HSE06 hybrid DFT gives B_P in single-layer phosphorene without substrate (remark: a charge is only barely stable) a ground-state charge for electron chemical potential at midgap of 0.00 e, a most positive stable charge state of 0.00 e and a smallest stable q (signed) of -1 e.

HSE06 hybrid DFT predicts that the Ta_W-V_Se defect pair in a free-standing 2H-WSe2 monolayer has a ground-state charge for electron chemical potential at midgap of -1 e, a most positive stable charge state of 0.00 e and a smallest stable q (signed) of -1 e.

rev-vdW-DF2 predicts that S_Se defect in a free-standing GaSe monolayer has a ground-state charge for electron chemical potential at midgap of 0.00 e.

HSE06 hybrid DFT gives a single Cl-for-S substitution in a freestanding 2H-MoS2 monolayer strained in plane to ε_xx = ε_yy = +4% a ground-state charge for electron chemical potential at midgap of 1 e, a most positive stable charge state of 1 e and a smallest stable q (signed) of 0.00 e.

dielectric-dependent range-separated hybrid r2SCAN gives free-standing 1T-PtSe2 monolayer with Ta at the Pt site a ground-state charge for electron chemical potential at midgap of 1 e, a most positive stable charge state of 1 e and a smallest stable q (signed) of -1 e.

r2SCAN+rVV10 gives Br on Se's site in free-standing monolayer 1T-HfSe2 a ground-state charge for electron chemical potential at midgap of 1 e.

r2SCAN+rVV10 predicts that the adsorbed O atom on suspended monolayer GeS with the puckered, black-phosphorus-like structure has a ground-state charge for electron chemical potential at midgap of 0.00 e.

rev-vdW-DF2 gives C on S's site in free-standing monolayer WS2 (2H) under 2% biaxial tension a ground-state charge for electron chemical potential at midgap of 0.00 e.

rev-vdW-DF2 gives Se-site Cu in free-standing 2H-MoSe2 single layer a ground-state charge for electron chemical potential at midgap of 0.00 e.

rev-vdW-DF2 predicts that Sb-for-Sn substitution in suspended single-layer SnSe with puckered (phosphorene-like) structure has a ground-state charge for electron chemical potential at midgap of 1 e.

r2SCAN+rVV10 predicts that Cl_S defect in a free-standing GaS monolayer has a ground-state charge for electron chemical potential at midgap of 1 e.

HSE06 hybrid DFT gives OH at the S site of a free-standing CdI2-type (1T) HfS2 monolayer a ground-state charge for electron chemical potential at midgap of 1 e, a most positive stable charge state of 1 e and a smallest stable q (signed) of -1 e.

dielectric-dependent range-separated hybrid r2SCAN predicts that Bi adatom on free-standing monolayer 2H-MoTe2 has a ground-state charge for electron chemical potential at midgap of 0.00 e, a most positive stable charge state of 1 e and a smallest stable q (signed) of 0.00 e.

dielectric-dependent range-separated hybrid r2SCAN gives free-standing 1T-ZrSe2 monolayer with Br at the Se site a ground-state charge for electron chemical potential at midgap of 1 e, a most positive stable charge state of 1 e and a smallest stable q (signed) of 0.00 e.

dielectric-dependent range-separated hybrid r2SCAN predicts that Se on S's site in free-standing monolayer 1T-ZrS2 (remark: a charge is only barely stable) has a ground-state charge for electron chemical potential at midgap of 0.00 e, a most positive stable charge state of 2 e and a smallest stable q (signed) of 0.00 e.

r2SCAN+rVV10 predicts that a single Bi atom adsorbed on a suspended h-BN monolayer has a ground-state charge for electron chemical potential at midgap of 0.00 e.

dielectric-dependent range-separated hybrid r2SCAN predicts that free-standing 1T-SnS2 monolayer with B at the S site (remark: a further charge may be stable) has a ground-state charge for electron chemical potential at midgap of 1 e, a most positive stable charge state of 2 e and a smallest stable q (signed) of -1 e.

dielectric-dependent range-separated hybrid r2SCAN predicts that S on Mo's site in free-standing monolayer MoSSe (Janus 2H) has a ground-state charge for electron chemical potential at midgap of 0.00 e, a most positive stable charge state of 1 e and a smallest stable q (signed) of -1 e.

HSE06 hybrid DFT predicts that the fluorine adatom defect on an unsupported buckled honeycomb arsenic monolayer has a ground-state charge for electron chemical potential at midgap of 0.00 e, a most positive stable charge state of 1 e and a smallest stable q (signed) of -1 e.